Computed values

* gas-phase reaction CH3CH2OH → C2H4 + H2O: PBE0-D3(BJ) transition-state imaginary frequency, given as a positive number 1952 1/cm, C-H separation at the saddle point for the dissociating bond 1.436 Å, C-O separation at the saddle point for the dissociating bond 1.833 Å, O···H distance in the TS geometry (bond making) 1.237 Å
* Ir(111) with one fcc-bound O atom per four top-layer Ir atoms (2×2 periodicity), surface Ir atom (bonded to 9 Ir, and to C of the adsorbate; 1.0 Å below the adsorbate-free surface's top heavy atom) beside intact adsorbed dicobalt hexacarbonyl tert-butylacetylene, coverage 0.98 per nm²: r²SCAN+rVV10 (remark: at best metastable, as a reacted form is lower) d_min(Ir–Ir) 2.71 Å, d_max(Ir–Ir) 2.88 Å, length of the Ir-C bond to the adsorbed species 2.07 Å